RhBaGe3 (100) in #107, 11.3-Å-thick slab
functional: LDA
work function: 3.51 eV

In2Rh (311) in #225, 11.4-Å-thick slab
functional: r²SCAN
work function: 4.12 eV

In2Pd4YCa in #187
functional: r²SCAN
density of states within about 0.4 eV of the Fermi level: 0.473 states/eV per atom

Y6RhZn5 in C2/m, Au substituting for Zn (next to 8 Y and 6 Zn), 1 in 15
functional: r2SCAN+D3(BJ)
density of states within about 0.4 eV of the Fermi level: 0.593 states/eV per atom

GaZn3Nb2 in #166, zirconium substitutional on niobium, on 1 of 8 sublattice sites
functional: HSE06
density of states within about 0.4 eV of the Fermi level: 0.354 states/eV per atom

Ga2Co4Mn2C (101) in #139, 4.2-Å-thick slab
functional: r²SCAN
remark: doubtful
surface energy: 1.93 J/m2

In9GaSn2 in P4/mmm, neutral Sn vacancy, 24-atom cell
functional: SCAN+rVV10
density of states within about 0.4 eV of the Fermi level: 0.460 states/eV per atom

Al2MnV (110) in #216, 12.4-Å-thick slab
functional: HLE16
largest spin moment on one atom: 4.179 μB

NiRb2Sb2, (100) slab, roughly 7 angstroms thick, using the ordered phase's crystallographic axes, outermost antimony atoms replaced by phosphorus
functional: HLE16
ionization energy: 2.33 eV

Ir2SrSi2 in #139
functional: LDA
remark: doubtful: it includes the strain energy of another functional's geometry
energy of formation: -0.91 eV/atom

ordered HfS0.5Te1.5 in #12, two-dimensional crystal, 2-layer
functional: rVV10
work function: 4.91 eV

AlMn in #123, hafnium substitutional on manganese, on 1 of 16 sublattice sites
functional: GGA-PBEsol
density of states within about 0.4 eV of the Fermi level: 0.624 states/eV per atom
spin polarisation near the Fermi level: -29.63 %
net spin moment of the cell: 33.62 μB
largest spin moment on one atom: 2.548 μB

CuAg8 (100) in #2, 9.4-Å-thick slab
functional: r2SCAN+SOC
density of states within about 0.2 eV of the Fermi level: 0.265 states/eV per atom

AgY3Mg2 in #123, neutral antisite magnesium on the yttrium sublattice (14-fold site), supercell of 24 atoms
functional: HSE06
density of states within about 0.4 eV of the Fermi level: 0.668 states/eV per atom

InAg2Mg8 (010) in #44, 7.1-Å-thick slab
functional: HISS
work function: 3.59 eV

Ga2V2Nb in #127
functional: TPSS
density of states within about 0.4 eV of the Fermi level: 0.603 states/eV per atom

ordered Si0.5Sn0.5 (110) in #95, H-terminated 8.5 Å slab
functional: MS1
electron affinity: 3.57 eV

β-FeLiPO4, neutral oxygen vacancy defect (3-fold site), supercell of 28 atoms
functional: r²SCAN
net spin moment of the cell: 16 μB
largest spin moment on one atom: 3.567 μB

ZnCd2Mg3Se6 in #156, bismuth substitutional on selenium (next to 1 Mg and 3 Zn), on 1 of 24 sublattice sites
functional: GGA-PBEsol
remark: doubtful: the moment doesn't fit the electron count, so bands are partly filled on this k-mesh
calculated widest gap near the Fermi level: 0.502 eV
calculated gap between filled and empty levels: 0.000 eV

Cd2GeAs4 in Pnma
functional: HISS
remark: doubtful: the k-points may have missed a band edge, or a crossing of bands
calculated widest gap near the Fermi level: 1.065 eV
calculated gap between filled and empty levels: 1.065 eV

Zn4Cd3S3Te4 in #160, bismuth substitutional on sulfur (site 2 of 3), on 1 of 9 sublattice sites
functional: GGA-PBEsol
remark: doubtful: it relaxed to a cell whose proportions differ from the given one's by over 8%
substitution energy: 2.48 eV

VTi3O8 in #10, chlorine substitutional on oxygen (site 4 of 4), on 1 of 32 sublattice sites
functional: LDA+U
net spin moment of the cell: 5 μB
largest spin moment on one atom: 1.814 μB

Ni4PtCo2 (010) in #44, 8.7-Å-thick slab
functional: r2SCAN-L
work function: 4.82 eV

Na2FrSbS4 in #121
functional: GGA-PBEsol
elastic Debye temperature: 167.4 K

Bi4Ga4CdS (010) in #160, 4.4-Å-thick slab
functional: HISS
calculated band gap: 1.55 eV

MgZn3SeTe3 in Pmm2
functional: GGA-PBEsol
shear modulus (Hill average): 20.73 GPa
Young's modulus (Hill average): 54.54 GPa
Poisson's ratio (Hill average): 0.316
longitudinal speed of sound in a polycrystal: 3.876 km/s
transverse speed of sound in a polycrystal: 2.011 km/s
elastic Debye temperature: 221.7 K

Ag2Cu in C2/m, Cd substituting for Ag (site 3 of 3), 1 in 24
functional: GGA-PBEsol
substitution energy: -0.31 eV

TiFe2In in P4/mmm, (110) surface, 8.5 Å film
functional: PBEsol+DMFT
largest lasting moment of a d shell in the paramagnet: 1.263 μB
largest instantaneous moment of a d shell: 2.095 μB
mass enhancement of the quasiparticles: 2.340

VLi3OF5 in #1
functional: HSE06
remark: doubtful
calculated widest gap near the Fermi level: 4.392 eV

PtNiNb2 in #12
functional: PET-OMat-S (machine-learned potential)
bulk modulus: 204 GPa

Sc2Te3 in Fddd, (001) surface, 18.2 Å film
functional: LDA
ionization energy: 5.06 eV

ScYSb2 in #166
functional: HSE06
density of states within about 0.4 eV of the Fermi level: 0.115 states/eV per atom